Compound	Symmetry	System	Theory	Remark	Result
cubic TiS2	Fd-3m	P substituting for Ti, 1 in 16	DFT (r2SCAN)	-	lattice constant a 9.798 Å; mean distance from the doped site to its 6 nearest neighbours 2.271 Å; change in volume per atom -0.350 %
hexagonal Co1 W1	P6<sub>3</sub>/mmc	Al incorporated on the Co sublattice (AlCo), substitution level 1/18	DFT (r2SCAN)	-	lattice constant a 4.804 Å; lattice constant c 7.779 Å; mean distance from the doped site to its 12 nearest neighbours 2.631 Å; change in volume per atom 0.724 %
ZrNbW4	F-43m	-	DFT (r2SCAN)	-	lattice constant a 7.554 Å
Co3CuAl3	R3m	Hg substituting for Al (next to 6 Al and 6 Co), 16.7% Hg	DFT (PBEsol)	-	lattice constant a 2.695 Å; lattice constant c 42.83 Å; mean distance from the doped site to its 12 nearest neighbours 2.737 Å; change in volume per atom 4.425 %
tetragonal Ag1 La2 P4 Pd3	P-4m2	As incorporated on the P sublattice (AsP) (site 3 of 3), dopant: As, 25%	DFT (r2SCAN)	-	lattice constant a 4.390 Å; lattice constant c 9.814 Å; mean distance from the doped site to its 5 nearest neighbours 2.633 Å; change in volume per atom 2.399 %
tetragonal Al4 Co1 Rh2	P4/mmm	Ir incorporated on the Rh sublattice (IrRh) (site 1 of 2), substitution level 1/8	DFT (r2SCAN)	-	lattice constant a 4.153 Å; lattice constant c 5.718 Å; mean distance from the doped site to its 8 nearest neighbours 2.513 Å; change in volume per atom 0.195 %
MgO2	Pa-3	Be substituting for O, 12.5% Be	hybrid DFT (HSE06)	-	lattice constant a 4.984 Å; mean distance from the doped site to its nearest neighbour 1.377 Å; change in volume per atom 9.382 %
tetragonal F2 Ru1 Y2	I4/mmm	-	DFT (r2SCAN)	-	lattice constant a 3.526 Å; lattice constant c 13.07 Å; density 6.476 g/cm³; mean distance to the nearest neighbour 2.505 Å; shortest distance between two atoms 2.382 Å
wurtzite SiC	-	Pb incorporated on the Si sublattice (PbSi), dopant: Pb, 2.78%	hybrid DFT (HSE06)	-	lattice constant a 3.087 Å; lattice constant c 5.066 Å; mean distance from the doped site to its 4 nearest neighbours 2.138 Å; change in volume per atom 1.664 %
TaMo	I4/mmm	-	DFT (r2SCAN)	-	lattice constant a 4.540 Å; lattice constant c 12.95 Å
Li2CrO2F	P-3m1	Hg substituting for Li, 1 in 8	DFT (r2SCAN)	not the ground state	lattice constant a 2.969 Å; lattice constant c 7.530 Å; mean distance from the doped site to its 6 nearest neighbours 2.409 Å; change in volume per atom 11.71 %
trigonal Mo2 S6 Sn1	P3m1	-	r2SCAN+rVV10	-	lattice constant a 3.312 Å; lattice constant c 18.45 Å
orthorhombic In1 N6 Sc5	Pmmm	O incorporated on the N sublattice (ON) (site 2 of 4), substitution level 1/12	DFT (r2SCAN)	-	lattice constant a 3.195 Å; lattice constant b 4.546 Å; lattice constant c 9.557 Å; mean distance from the doped site to its 6 nearest neighbours 2.319 Å; change in volume per atom -0.219 %
trigonal Pt1 Sc6 Sn2	P31m	-	DFT (r2SCAN)	-	lattice constant a 7.965 Å; lattice constant c 3.703 Å
LaTa2N4	Cmcm	Hf substituting for La, 1 in 6	DFT (r2SCAN)	-	lattice constant a 3.178 Å; lattice constant b 10.27 Å; lattice constant c 10.49 Å; mean distance from the doped site to its 6 nearest neighbours 2.303 Å; change in volume per atom -1.625 %
Nb<sub>4</sub>AlC<sub>3</sub> MAX phase	-	Mg incorporated on the Al sublattice (MgAl), dopant: Mg, 25%	DFT (r2SCAN)	-	lattice constant a 3.145 Å; lattice constant c 24.48 Å; mean distance from the doped site to its 12 nearest neighbours 3.119 Å; change in volume per atom 1.077 %